DFT results

* lepidocrocite (FeO2H) in Cmcm: r2SCAN calculated electronic band gap 1.4 eV
* monoclinic YNbN2I2 in No. 12: HSE06 calculated electronic band gap 2.7 eV